When C1 O1 Sn4 (space group No. 10) is calculated with WC, the E_form is 0.09 eV/atom.
We ran r2SCAN+D3(BJ) on SrAg2GeSi (space group I4mm) (remark: doubtful: it includes the strain energy of another functional's geometry) and found that its E_form is -0.34 eV/atom.
When ordered PbSnSe1.5Te0.5 (space group No. 47) is calculated with r2SCAN+rVV10, the E_form is -0.50 eV/atom.
We ran vdW-DF2 on Ca1 O1 Sr1 Te1 (space group No. 186) and found that its E_form is -2.30 eV/atom.
We ran LAK on ordered Cs0.5Rb0.5HBr2 (space group No. 97) and found that its E_form is -1.30 eV/atom.
We ran PBEsol on ordered LiGe2Sb2.5As0.5 (space group No. 8) and found that its E_form is -0.01 eV/atom.
When MgLaSn2 (space group P4/mmm) is calculated with rev-vdW-DF2, the E_form is -0.59 eV/atom.
When SrLaNO (space group R3m) is calculated with r²SCAN, the E_form is -2.23 eV/atom.
When C1 Cs1 F1 O3 Sn1 (space group No. 187) is calculated with LDA (remark: doubtful: it includes the strain energy of another functional's geometry), the E_form is -2.00 eV/atom.
When Cu1 Ni1 Te1 (space group No. 216) is calculated with RPA@r2SCAN, the E_form is -0.12 eV/atom.
When Sc2HfP2 (space group Immm) is calculated with AM05, the E_form is -1.08 eV/atom.
When Na1 Pb1 Sb1 (space group No. 186) is calculated with PBEsol, the E_form is -0.18 eV/atom.